According to HISS+SOC, Mo2NbSe2Te4 in P3m1 (-4.5% biaxial strain parallel to (0001)) has a theoretical VBM–CBM gap of 0.00 eV.
According to r2SCAN, AuCu4Hf in F-43m (2 GPa) has a lowest zone-center optical phonon frequency (negative if imaginary) of 105.6 cm-1.
At the LDA level, NbPtS6Sn in P3m1 (remark: doubtful: it includes the strain energy of another functional's geometry) shows a formation energy from the elements of -0.72 eV atom⁻¹.
According to PBEsol, Al2LaPt3 in P6/mmm (+4.5% shear deformation between [0001] and [11-20]) has a DOS within ~0.2 eV of EF of 0.327 states/eV per atom, an elastic strain energy of 7.915 meV per atom and a tangential stress of 3.163 GPa.
At the r2SCAN level, CHf3Si in Pm-3m shows a formation energy from the elements of -0.42 eV atom⁻¹.
At the OFR2 level, Nb3Pd in Pm-3n shows a DOS within ~0.4 eV of EF of 1.126 states/eV per atom.
At the PBEsol level, Ca2F2Na2SeTe in P4mm shows an elastic stiffness c33 of 73.85 GPa, an elastic stiffness c44 of 16.48 GPa, a Hill-averaged Poisson ratio of 0.309, a longitudinal wave speed cL in a polycrystal of 4.338 km s⁻¹, a vt (polycrystal) of 2.282 km s⁻¹ and a Debye temperature from elastic wave velocities of 277.5 K.
According to r2SCAN, Si in P43212 has an average ε∞ of 19.02 and a direction-averaged n(0) of 4.361. When Si (Fd-3m) is measured, the electronic permittivity is 11.8 (square of refractive index, optical refractive index) and the refractive index is 3.42 (mid-infrared).
At the PET-MAD-S 1.6 (machine-learned potential) level, AgGaZn2 in R3m (+1.12% shear deformation between [1-100] and [11-20]) shows a lowest zone-center optical phonon frequency (negative if imaginary) of 54.87 cm-1.
According to PBEsol, AcNa2S4Y in P2/m (1.5 GPa) (remark: without LO-TO splitting) has an ω_max(Γ) of 277 cm-1.
According to r2SCAN, ScInN2 in C2/m (+1.2% uniaxial strain along [001]) has a volume of 12.2 A^3/atom.
At the MACE-MPA-0 (machine-learned potential) level, ordered Si0.25Ge0.75O2 in P-4 (-2.4% biaxial strain parallel to (001)) (remark: without LO-TO splitting) shows an ω_max(Γ) of 989 cm-1.